Calculated properties

PBEsol ΔSCF on r2SCAN+rVV10 geometries predicts that an O atom (bonded to C and Ti, and to Hf of the surface; one of 2 alike) of intact adsorbed Ti(OiPr)4 on hydroxylated (-111) face of monoclinic-phase HfO2 bearing 2.3 terminal and 2.3 bridging OH groups per square nanometer (coverage = 0.57/nm2) (remark: its lab check passed, but had no case like this) has an O 1s core-level binding energy (CLBE, from the surface's pre-adsorption vacuum level, aligned to one measured peak) of 536.21 eV and an O 1s binding energy shift relative to the substrate peak of 0.86 eV.
ωB97X-D3(BJ) gives the reactant complex of the gas-phase abstraction Ir(Me-amd)(CO)2 + O → Ir(CH3NC(CH3)NCH2)(CO)2 + OH (triplet; Me-amd: N,N'-dimethylacetamidinate) a d(C–H) for the bond broken by the reaction of 1.10 Å, a C-H Mayer bond order (bond broken by the reaction) of 0.95, a d(O–H) for the bond formed by the reaction of 3.11 Å and an O–H Mayer BO (bond made in the reaction) of 0.00.